Computed values

DFT (PBEsol) predicts that ordered Cd₀.₅Zn₀.₅S₀.₅Se₀.₅ (P3m1) has a lattice constant a of 4.016 Å, a lattice constant c of 20.19 Å, a density of 5.101 g/cm^3, an average nearest-neighbor distance of 2.449 Å, a min. Zn–1NN distance of 2.326 Å and a distance from zinc to the furthest atom in its first coordination sphere of 2.436 Å. DFT (r2SCAN) predicts that PtNiGe₂ (Pmn2₁) (+1% biaxial strain parallel to (001)) has a lattice constant a of 3.655 Å, a b lattice parameter of 5.567 Å, a lattice constant c of 5.941 Å, a density of 10.96 g/cm^3, an average nearest-neighbor distance of 2.429 Å and a min. Ge–1NN distance of 2.415 Å. DFT (PBEsol) predicts that Pt₂CoNi₂Al₅ (C2/m) (uniaxially strained by -0.8% along [010]) has a lattice constant a of 12.80 Å, a b lattice parameter of 4.075 Å, a lattice constant c of 5.127 Å, a density of 9.151 g/cm^3, an average nearest-neighbor distance of 2.480 Å and a min. Al–1NN distance of 2.450 Å. DFT-LDA gives ordered Hg₀.₅Zn₀.₅S (P3m1) (P = 2 GPa) a lattice constant a of 3.866 Å, a lattice constant c of 32.50 Å, a density of 6.517 g/cm^3, an average nearest-neighbor distance of 2.350 Å, a min. Zn–1NN distance of 2.265 Å and a distance from zinc to the furthest atom in its first coordination sphere of 2.335 Å.